| Compound | Symmetry | Functional | Electron band mass [m0] |
|---|---|---|---|
| MgGeI4 | P2/m, No. 10 | r2SCAN+rVV10 | 0.49 |
| CsSbO2 | C2/c, No. 15 | r²SCAN | 0.97 |
| SrCdZnP2 | P21/m, No. 11 | r²SCAN | 0.28 |
| CuGa2Si2As5 | P1, No. 1 | r²SCAN | 0.18 |
| CaPbBr4 | Fdd2, No. 43 | r²SCAN | 0.95 |
| HfGeO4 | I41/amd, No. 141 | r²SCAN | 0.49 |
| NaScSn | P4/nmm | r²SCAN | 0.59 |
| RbTlH2S2 | I4/m, No. 87 | r²SCAN | 0.39 |
| Na2SrCdSb2 | Pmc21, No. 26 | r²SCAN | 0.12 |
| Ga2S3 | R-3m | r2SCAN+D4 | 0.27 |
| β-Ag2MoO4 | - | r²SCAN | 0.96 |
| paraelectric SbSI | - | r2SCAN+rVV10 | 0.39 |
| CdZn(OH)4 | P-3m1, No. 164 | r2SCAN+rVV10 | 0.35 |
| HgMnCl4 | R-3m, No. 166 | r2SCAN+U+rVV10 | 0.65 |
| LiAlSi | F-43m | r²SCAN | 0.27 |
| TlInS2 | R-3m, No. 166 | r²SCAN | 0.27 |